When the reaction MoH2(EtCp)2* → MoH2(EtCp)* + (EtCp)* on Mo(110) precovered with 9.1 O per nm² (1.75 nm² cell) is calculated with rev-vdW-DF2, the transition-state Mo–C bond length for the bond being broken is 2.96 angstrom, the absolute value of the transition-state imaginary frequency, frozen slab is 124 cm^-1, the q_ads(TS), net Bader charge is -0.95 e and the ΔZPE‡ (forward) is 0.04 eV.

We ran rev-vdW-DF2 on the dissociation step Mo(C6H6)2(a) → Mo(C6H6)(a) + C6H6(a) on the Si-terminated (10-11) slab of hexagonal MoSi2 (remark: DFT didn't follow the whole path) and found that its transition-state Mo–C bond length for the bond being broken is 2.30 angstrom, its absolute value of the transition-state imaginary frequency, frozen slab is 185 cm^-1, its q_ads(TS), net Bader charge is 0.51 e and its ΔZPE‡ (forward) is -0.04 eV.